Task: estimate the transition-state theory on r2SCAN+rVV10 result for the reaction Mo(C6H6)* + H2 → MoH(C6H6)* + H* (with that H on an atom that held the fragment) on Mo(C6H6)2-treated amorphous Al2O3 (7.2 OH/nm², Mo(C6H6) adsorbed, C6H6 released) (1.11 nm² periodic slab, gas held at 10 Pa) (remark: not checked against measurements; a lower path may exist; one patch of a glass that a learned potential made; the precursor's own reaction is doubtful; the saddle may be that of another motion; the slab has a lower form; with estimated vibrations).
Answer: log10 of the prefactor of the reaction from the adsorbed state in s⁻¹ (250 °C) 13.4 and log10 of the rate constant of the reaction from the adsorbed state in s⁻¹ (250 °C) -7.7

Task: estimate the transition-state theory on r2SCAN+rVV10 result for the reaction [C5H14NSi]* + Mo(NMe2)4 → NMe2* + [C5H14NSi]Mo(NMe2)3* (Mo(NMe2)4 = tetrakis(dimethylamido)molybdenum) at a full inhibitor layer of (dimethylamino)trimethylsilane (bound by SiMe3(NMe2) → SiC5H14N* + ½ H2; 2.0 per nm²) on bare W(110) slab (1.48 nm² periodic slab, gas held at 10 Pa) (remark: not checked against measurements; with estimated vibrations).
Answer: log10 of the prefactor of the reaction from the adsorbed state in s⁻¹ (250 °C) 8.6 and log10 of the rate constant of the reaction from the adsorbed state in s⁻¹ (250 °C) -16.2